HSE12s predicts that ScGa2AlN4 [Pmm2] (+3% uniaxial strain parallel to [100]) has a theoretical min. direct gap of 4.126 eV. When unstrained MgSe (zinc blende, F-43m) is measured, the band gap is 4.05 eV (300 K). HSE06 hybrid DFT gives rock-salt MgSe [Fm-3m] (-1% biaxial strain in the (001) plane) a theoretical min. direct gap of 3.607 eV. rev-vdW-DF2 gives Pb4S2SeTe [P4mm] a theoretical min. direct gap of 0.618 eV. DFT-LDA gives CaZn2P2 [P-3m1] a theoretical min. direct gap of 1.020 eV. HSE06+D3 gives C3S2 [Cmce] (at 0.5 GPa) a theoretical min. direct gap of 2.696 eV. DFT-LDA predicts that AlBN2 [R3m] (+3% isotropic strain within the (0001) plane) has a theoretical min. direct gap of 3.915 eV. HSE06 hybrid DFT gives B2PAs [P-4m2] (-0.75% biaxial strain in the (100) plane) a theoretical min. direct gap of 1.871 eV, an energy relative to the unstrained structure of 1.864 meV atom⁻¹ and an average in-plane normal stress (+ tensile, − compressive) of -3.214 GPa. DD-RSH-CAM gives Sn2PtSe6 [P-31m] (ε_biax = +1.5% in the (0001) plane, all other strains zero) a theoretical min. direct gap of 1.689 eV.